Computed values

r2SCAN+U gives Fe2PbO4 [R3] a maximum magnetic moment on an individual atom of 3.66 μB, a magnetic polarization J of 0.00 T and a min(E_non-FM) − E_FM of -321 meV per magnetic atom.
DFT-r2SCAN gives GdLiO2 [R-3m] a maximum magnetic moment on an individual atom of 6.85 μB, a magnetic polarization J of 0.00 T and a min(E_non-FM) − E_FM of -5 meV per magnetic atom.